Calculated properties

When a Pb$_{Ga}$ center (site 3 of 4) in Ga$_6$P$_5$As in #146 (1 in 12) is calculated with DFT (PBE), the lattice constant a is 6.858 Å, the c is 19.53 Å, the mean dopant–neighbour distance over the 4 closest atoms is 2.704 Å and the ΔV$_{atom}$/V$_{atom}$ is 3.865 %.
When PbSnSSe in #160 is calculated with DFT (PBEsol), the lattice constant a is 4.189 Å, the c is 20.52 Å, the mass per unit volume is 6.983 g cm⁻³, the mean nearest-neighbour (NN) spacing is 2.925 Å and the closest atom–atom distance is 2.887 Å.
When ordered LuTa$_{0.5}$Nb$_{0.5}$O$_4$ in #3 is calculated with DFT (r2SCAN), the lattice constant a is 5.055 Å, the lattice parameter b is 5.385 Å and the c is 5.239 Å.
We ran DFT (PBEsol) on a Hg$_{In}$ center in ordered In$_{0.5}$Al$_{0.5}$P$_{0.5}$As$_{0.5}$ in #160 (1 in 7) and found that its lattice constant a is 4.076 Å, its c is 20.04 Å, its mean dopant–neighbour distance over the 4 closest atoms is 2.545 Å and its ΔV$_{atom}$/V$_{atom}$ is -0.154 %.